Computed values

## 3R-MoS2, shear strain of +6.75% between the [11-20] and [0001] directions
rev-vdW-DF2 results
remark: doubtful
average electron effective mass: 0.64 mₑ
experiment: MoS2 (P63/mmc): electron mass = 0.85 m_e (approximate, electron-doped surface layer, density of order 1e13 cm-2, ARPES)

## CCl3F (space group Pnma)
PBEsol+D3(BJ) results
remark: doubtful
average electron effective mass: 3.28 mₑ

## brannerite-type ZnV2O6, +2% uniaxial deformation along [001], cell otherwise fixed
vdW-DF-cx results
remark: doubtful
average electron effective mass: 1.68 mₑ

## MgSn4Se5 (space group I4/m)
r²SCAN results
average electron effective mass: 0.20 mₑ

## α-La2WO6
rev-vdW-DF2 results
average electron effective mass: 1.42 mₑ

## NaMg2AlSeS3 (space group Cm)
mTASK results
average electron effective mass: 0.48 mₑ

## NiCo2HfO6 (space group R3)
HSE06 results
average electron effective mass: 1.36 mₑ

## C8H10N2 (space group P2_1/c)
r2SCAN+D3(BJ) results
remark: doubtful: the result may have an error that comes from the set-up or the analysis
average electron effective mass: 1.60 mₑ

## SrCaFeN2 (space group C2/m), -2.25% uniaxial strain parallel to [100]
r²SCAN results
average electron effective mass: 1.10 mₑ

## SiF4 (space group C2/c), +2% isotropic strain within the (001) plane
r2SCAN+D3(BJ) results
average electron effective mass: 0.63 mₑ

## ordered Cd0.625Mg0.375S0.875Te0.125 (space group Cm)
r²SCAN results
average electron effective mass: 0.21 mₑ

## Fr2HfF6 (space group P-3m1)
SG4 results
average electron effective mass: 0.42 mₑ

## Pb3Ti2SnO9 (space group Cm), -4.5% uniaxial deformation along [001], cell otherwise fixed
r²SCAN results
average electron effective mass: 1.37 mₑ

## Zn6S5Te (space group R3)
r²SCAN results
average electron effective mass: 0.19 mₑ

## ZnN6 (space group C2), at 6 GPa
vdW-DF2 results
average electron effective mass: 0.92 mₑ

## CaHfSiO5 (space group C2/c)
TASK results
average electron effective mass: 1.09 mₑ